First-principles data

Task: estimate the PBEsol result for Mg2Zn5S7 (R3m) (on the lattice of Mg2Cd5S7).
Answer: lowest zone-center optical phonon frequency (negative if imaginary) 33.00 cm⁻¹

Q: What does r2SCAN+D3(BJ) give for H₂AlI₅ (P1, #1)?
A: The lowest zone-center optical phonon frequency (negative if imaginary) is 26.73 cm⁻¹.

Q: What does r2SCAN give for Li₂TlAlSe₄ (I-4, #82) (-3% biaxial strain in the (001) plane, other dimensions held)?
A: The lowest zone-center optical phonon frequency (negative if imaginary) is 55.31 cm⁻¹, the ε∞ (isotropic average) is 5.978 and the static refractive index n(0) averaged over directions is 2.445.

Task: estimate the HSE06 result for RhPt2Sn2 (P-3m1) (on the lattice of RhPt2Ga2).
Answer: lowest zone-center optical phonon frequency (negative if imaginary) 90.57 cm⁻¹

Q: What does r2SCAN give for BaAgSn₃ (I4mm, #107) (on the lattice of BaCuSn3)?
A: The lowest zone-center optical phonon frequency (negative if imaginary) is 57.20 cm⁻¹.

Q: What does MACE-MPA-0 (machine-learned potential) give for Mg₂Sc₂Ni (I4/mmm, #139) (+2% biaxial strain in the (001) plane, other dimensions held)?
A: The lowest zone-center optical phonon frequency (negative if imaginary) is 89.05 cm⁻¹.

Q: What does PBEsol give for perovskite potassium zinc trifluoride (at 20 GPa)?
A: The lowest zone-center optical phonon frequency (negative if imaginary) is 147.1 cm⁻¹.

Task: estimate the r2SCAN+D3(BJ) result for BaHOCl (P6₃mc, #186).
Answer: lowest zone-center optical phonon frequency (negative if imaginary) 30.71 cm⁻¹, ε∞ (isotropic average) 2.674, static refractive index n(0) averaged over directions 1.635 and birefringence Δn (ne − no) -0.021

Q: What does PBEsol give for NaCuSe (Cmcm, #63) (at 8 GPa) (remark: doubtful: two programs disagree under PBEsol)?
A: The lowest zone-center optical phonon frequency (negative if imaginary) is 46.60 cm⁻¹.

Q: What does PBEsol give for LaScNi₂Ga₂ (P-3m1, #164)?
A: The lowest zone-center optical phonon frequency (negative if imaginary) is 76.99 cm⁻¹, the e-ph resistivity at 300 K (I ∥ ab) is 52.03 μΩ cm, the phonon-limited electrical resistivity ρc at 300 K is 67.08 μΩ cm, the λe-ph is 0.634 and the electron MFP at 300 K is 3.113 nm.

Task: estimate the MACE-MPA-0 (machine-learned potential) result for NbVW (P3m1).
Answer: lowest zone-center optical phonon frequency (negative if imaginary) 163.3 cm⁻¹

Task: estimate the r2SCAN result for Ba₂SSe (R-3m, #166).
Answer: lowest zone-center optical phonon frequency (negative if imaginary) 72.55 cm⁻¹, mean κ_lat (T = 300 K) 4.587 W/(m·K), lattice contribution to the thermal conductivity normal to the c axis at 300 K 4.487 W/(m·K), c-axis lattice thermal conductivity at 300 K 4.789 W/(m·K) and direction-averaged lattice contribution to the thermal conductivity at 300 K with every element isotopically pure 4.636 W/(m·K)